At the r2SCAN level, the (10-14) facet of intermetallic Pd2GaSn3 [R-3m] shows a surface energy of 0.63 J/m².

According to r2SCAN+U, the (102) surface of beta-MoO3 [P21/c] has a surface energy of 0.30 J/m².

At the r2SCAN level, the (010) facet of TiGeO4 [P2/c] shows a surface energy of 1.11 J/m².

At the r2SCAN level, the (1-12) facet of Y4Al4O11 (yttrium aluminum oxide) [P1] shows a surface energy of 1.53 J/m².

At the r2SCAN level, the (010) facet of Sc2ZrN3 (scandium zirconium nitride) [Immm] shows a surface energy of 1.48 J/m².

According to r2SCAN+rVV10, the (101) facet of HoErOs2B4 (holmium erbium osmium boride) [P2_1/m] has a surface energy of 2.38 J/m².

According to r2SCAN, the (011) surface of Tb3Cu3AlSi2 [Cmc21] has a surface energy of 1.34 J/m².

At the r2SCAN level, the (01-13) facet of Zr2Rh2N (zirconium rhodium nitride) [P-3m1] shows a surface energy of 1.45 J/m².

According to r2SCAN, the (001) surface of ZrS [P4/nmm] has a surface energy of 0.35 J/m².

According to r2SCAN, the (001) facet of Gd5Ba2Sb5Te2 [I4/mmm] has a surface energy of 0.22 J/m².

At the r2SCAN level, the (101) surface of HoPt [Cmcm] shows a surface energy of 1.21 J/m².

According to r2SCAN, the (-121) facet of Cs4Ga2NH4O2F7 [P1] (remark: perhaps lowered by a distortion) has a surface energy of 0.20 J/m².

At the r2SCAN level, the (101) surface of NaLiGd2Si4N8 [Pca21] shows a surface energy of 1.74 J/m².

According to r2SCAN, the (112) facet of ScTa2N (scandium tantalum nitride) [I4/mmm] has a surface energy of 2.19 J/m².

According to r2SCAN, the (131) surface of Sc3SbSe2 [C2/c] has a surface energy of 0.47 J/m².

At the r2SCAN level, the (110) surface of Ti2GeO6 [P-1] shows a surface energy of 0.63 J/m².

At the r2SCAN level, the (101) facet of BeMgGeO4 [Pnma] shows a surface energy of 1.53 J/m².

At the r2SCAN level, the (11-21) facet of intermetallic YNi3Cu2 [P6/mmm] (spin-paired calculation) shows a surface energy of 1.85 J/m².

According to r2SCAN, the (110) facet of AcRh2Si2 (actinium rhodium silicide) [P2_1/c] has a surface energy of 1.28 J/m².

At the r2SCAN+rVV10 level, the (101) facet of Li2LuYTe4 (lithium lutetium yttrium telluride) [P2/m] (remark: may be polar) shows a surface energy of 0.57 J/m².

According to r2SCAN, the (0001) facet of Hf4Ge2N3 [P-3m1] has a surface energy of 0.80 J/m².

At the r2SCAN level, the (110) facet of Ru2AlSi (ruthenium aluminum silicide) [P4/mmm] shows a surface energy of 2.30 J/m².

According to r2SCAN, the (10-11) facet of niccolite (nickel arsenide) (spin-paired calculation) has a surface energy of 0.89 J/m².

According to r2SCAN, the (001) facet of intermetallic Pd2Cu10AgAu11 [P4/mmm] has a surface energy of 0.89 J/m².